compound  case  method  mean bond length at Zr sites [Å]
wurtzite-structure AlN with 6.25% cation-site occupancy by zirconium and 2.08% charge-compensating metal-site vacancies  (0001) thin film under +1% biaxial strain, one quasirandom Al44Zr3N48 supercell  r2SCAN+rVV10  2.066